Calculated properties

Crystal & Space group & System & Theory & Lowest optical phonon at the zone centre (negative if imaginary) [cm⁻¹] \\
\hline
hexagonal BN & P-6m2 & +2% biaxial strain in the (0001) plane & r2SCAN+rVV10 & 57.67 \\
tetragonal TiCoCu2Al8 & P422 & - & SevenNet-0 (machine-learned potential) & 46.07 \\